Zr8C4O [P-4m2], +1% biaxial strain in the (001) plane by DFT (r2SCAN) => lattice constant a 4.683 Å, lattice constant c 9.521 Å, density 6.314 g/cm³, mean distance to the nearest neighbour 2.272 Å, shortest distance from C to its first shell of neighbours 2.197 Å, longest distance from C to its first shell of neighbours 2.346 Å